gas-phase ion-pair formation e⁻ + Se(iPr)Cl → SeCl⁻ + iPr⁺ + e⁻ by ωB97M-V//ωB97X-D3(BJ) (remark: not checked against measurements) → thermodynamic threshold (T = 0 K) 7.37 eV
the gas-phase dissociative ionization e⁻ + Se(vinyl)Cl → SeCl + C2H3⁺ + 2 e⁻ by PBE0-D3(BJ)//ωB97X-D3(BJ) (remark: not checked against measurements) → thermodynamic threshold (T = 0 K) 11.72 eV
gas-phase dissociative electron attachment e⁻ + AlH(iBu) → AlH⁻ + iBu by r²SCAN-D4//ωB97X-D3(BJ) (remark: not checked against measurements) → thermodynamic threshold (T = 0 K) 1.50 eV
GaF⁺ + F + 2e⁻ channel in electron ionization of gaseous GaF2 by PBE0-D3(BJ)//ωB97X-D3(BJ) (remark: not checked against measurements) → thermodynamic threshold (T = 0 K) 13.37 eV